Simulation summary

ZrTi3Si4 (No. 36) by MACE-MPA-0 (machine-learned potential) -> E_form -0.78 eV/atom
GaSe, ultrathin sheet by rSCAN -> VBM depth below vacuum 6.08 eV
La2CoO4 (I4/mmm), -1.2% biaxial strain in the (001) plane by PBEsol -> net spin moment 0.21 μB per atom
Mg4ZrSnSi2N8 (No. 1) by PBEsol -> average electron effective mass 0.35 m0
MoTe2, sheet, +1.2% biaxial strain in its plane by PBE -> nearest-neighbor distance averaged over all atoms 2.738 angstrom, vertical height h between the lowest and highest atoms 3.582 angstrom, smallest first-neighbour distance of tellurium 2.738 angstrom, longest Te bond length in the first coordination shell 2.738 angstrom
Hf6CN5 (P-3m1), -1% uniaxial strain along [1-100] by PBEsol -> mean atomic volume 11.4 Å^3/atom
WSnS2Te2 (Imm2) by PBEsol -> unit cell dimension a 7.019 angstrom, cell parameter along the b axis 8.298 angstrom, lattice parameter c 11.37 angstrom, mass per unit volume 6.236 g/cm³, nearest-neighbor distance averaged over all atoms 2.553 angstrom, smallest first-neighbour distance of tin 2.625 angstrom
HgGeS2, sheet by r2SCAN+rVV10 (remark: doubtful) -> conduction band minimum below the vacuum level 5.76 eV
InAg3O2 (R-3m) by PBE -> E_form -0.23 eV/atom
InGaO3 (No. 8) by PBE0@PBE -> calculated E_g (direct) 3.325 eV; vs measured: InGaO3 (β-Ga2O3 type, C2/m): band gap 3.3 eV (approximate)
TiSiO4 (No. 69) by SevenNet-0 (machine-learned potential) -> bulk modulus 98 GPa
MgZnO2 (P4/mmm), +1.5% biaxial strain in the (001) plane, other dimensions held by rigid-ion Morse (force field) -> strain-induced change in total energy 5.137 meV atom⁻¹, mean in-plane stress (negative in compression) 5.604 GPa